Computed values

Q: What does PBEsol+DMFT at 1200 K with a fixed double counting, paramagnetic give for Sr2CoRuO6 (#127) (double counting: fixed, kelvin: 1200)?
A: The band gap of the paramagnetic state from DMFT is 0.0 eV, the largest PM-state long-lived site magnetic moment along one axis calculated with DMFT is 2.16 Bohr magnetons and the largest equal-time local moment ⟨m_z²⟩^(1/2) from dynamical mean-field theory (DMFT) is 2.42 Bohr magnetons.